Simulation summary

DFT-HSE06 run on Ag₃Rb₂CsSb₂ (space group R-3m) finished: density ρ = 5.043 g/cc, mean nearest-neighbour (NN) spacing = 3.157 angstrom, lattice parameter a = 6.537 angstrom, length of lattice vector c = 23.25 angstrom, mean Sb–neighbor distance (3 nearest neighbors) = 2.713 angstrom
DFT-PBEsol run on Pd₁₂TeSeS₂ (space group Imm2) finished: density ρ = 10.17 g/cc, mean nearest-neighbour (NN) spacing = 2.357 angstrom, lattice parameter a = 7.736 angstrom, length of lattice vector b = 11.78 angstrom, length of lattice vector c = 5.548 angstrom, mean Se–neighbor distance (6 nearest neighbors) = 2.410 angstrom
DFT-r2SCAN run on SnGa₂Cr₁₂ (space group I4/m) finished: density ρ = 8.007 g/cc, mean nearest-neighbour (NN) spacing = 2.457 angstrom, lattice parameter a = 6.467 angstrom, length of lattice vector c = 8.748 angstrom, mean Sn–neighbor distance (14 nearest neighbors) = 2.733 angstrom, mean Ga–neighbor distance (14 nearest neighbors) = 2.687 angstrom
HSE06+D3 run on TiZrHf₄S₂Se₁₀ (space group P1) finished: density ρ = 6.397 g/cc, mean nearest-neighbour (NN) spacing = 2.580 angstrom, lattice parameter a = 7.259 angstrom, length of lattice vector b = 7.384 angstrom, length of lattice vector c = 9.686 angstrom, mean Ti–neighbor distance (6 nearest neighbors) = 2.572 angstrom